Within WC, BaSrAuAs (F-43m) is found to have an electron effective mass m* of 0.13 m0. Within DFT (r2SCAN), half-Heusler ScPtSb is found to have an electron effective mass m* of 1.12 m0. Within DFT-PBEsol, GeSi4C5 (Imm2) (remark: doubtful) is found to have an electron effective mass m* of 0.29 m0. InAl2Ga3N6 (P1) was studied in DFT (r2SCAN), where its electron effective mass m* equals 0.22 m0.